Simulation summary

formula & space group & system & functional & mean radial shift ⟨Δr⟩ of the defect's first neighbours (negative if inward) [Å] & maximum displacement of a host atom from its unrelaxed position [Å] \\
\hline
Sn$_{3}$GeSi$_{8}$ & Cm, #8 & neutral Ge-on-Sn antisite defect (site 2 of 3), 36-atom supercell & PBEsol & -0.135 & 0.153 \\
MoWSeTe$_{3}$ & P3m1, #156 & neutral Mo monovacancy, 24-atom supercell & rev-vdW-DF2 & -0.032 & 0.107 \\
Sc$_{2}$Se$_{2}$Te & R3m, #160 & neutral Se monovacancy (6-fold site), biaxially strained by -1% in the (0001) plane, cell of 35 atoms & PBE+D3(BJ) & 0.016 & 0.051 \\
Al$_{5}$Cu$_{4}$Ir & P4/m, #83 & neutral Al monovacancy (8-fold site), 30-atom supercell & PBEsol & -0.218 & 0.223 \\
TiWS$_{2}$Te$_{2}$ & P$\bar{6}$m2, #187 & neutral Ti-on-Te antisite defect, 24-atom supercell & PBE+D3(BJ) & -0.097 & 0.237 \\
LaAlO3 & I4/mcm & neutral La vacancy, 40-atom cell & PBE & 0.090 & 0.303 \\
SnPbS$_{2}$ & Amm2, #38 & neutral Pb monovacancy, 24-atom supercell & r2SCAN & 0.081 & 0.352 \\
In2Ga4P3Sb3 & Pmm2 & neutral Sb-on-In antisite, 24-atom cell & r2SCAN & 0.125 & 0.268 \\
SnSSe & Imma & neutral Sn-on-Se antisite, 24-atom cell & r2SCAN & 0.004 & 0.525 \\
HfZr2TiO8 & I-4 & neutral Zr vacancy (4-fold site), 24-atom cell & r2SCAN & 0.378 & 0.476 \\
ZnCo$_{3}$Si$_{5}$ & P3m1, #156 & neutral Co-on-Zn antisite defect, 36-atom supercell & PBE & -0.059 & 0.138 \\
LiNbO3-type magnesium metasilicate & - & neutral Si monovacancy, 40-atom supercell & r2SCAN & 0.206 & 0.284 \\
AlB$_{2}$N$_{3}$ & Cm, #8 & neutral B monovacancy, 36-atom supercell & rev-vdW-DF2 & 0.218 & 0.435 \\
Sn$_{2}$CuCo & P$\bar{3}$m1, #164 & neutral Cu-on-Co antisite defect, 36-atom supercell & PBEsol & 0.057 & 0.086 \\
Nb2CN & R-3m & neutral Nb vacancy, 28-atom cell & LDA & 0.044 & 0.143 \\
WZr$_{4}$C$_{5}$ & R$\bar{3}$m, #166 & neutral Zr monovacancy (site 2 of 2), 30-atom supercell & r2SCAN & 0.133 & 0.138 \\
SnSi$_{5}$C$_{6}$ & P3m1, #156 & neutral Si-on-Sn antisite defect, 48-atom supercell & PBEsol & -0.189 & 0.233 \\
ZnLaPO & P4/nmm, #129 & neutral O monovacancy, (001) biaxial strain ε = -2.4% (indexed on the ordered crystal's axes), 32 atoms per cell & PBE & 0.122 & 0.138 \\
Au$_{3}$La$_{2}$Sb & Pmm2, #25 & neutral Au monovacancy (next to 1 Au and 2 Sb), (001) biaxial strain ε = +1% (indexed on the ordered crystal's axes), 24 atoms per cell & PBE & -0.208 & 0.232 \\
SrAl$_{4}$O$_{7}$ (strontium dialuminate) & C2/c, #15 & neutral Al monovacancy (site 2 of 2), 24-atom supercell & PBEsol & 0.196 & 0.492 \\
Zr$_{2}$As$_{3}$Se & P4mm, #99 & neutral As-on-Se antisite defect, 24-atom supercell & PBE & -0.027 & 0.035 \\
InAl$_{2}$GaO$_{6}$ & R3, #146 & neutral Ga-on-In antisite defect, 40-atom supercell & r2SCAN & -0.110 & 0.158 \\
GaAlAsSb & R3m & neutral As-on-Ga antisite, 28-atom cell & PBEsol & 0.130 & 0.329 \\
Mo$_{3}$TiS$_{8}$ & P$\bar{6}$m2, #187 & neutral Mo monovacancy (site 2 of 2), 36-atom supercell & PBE+D3(BJ) & 0.049 & 0.073 \\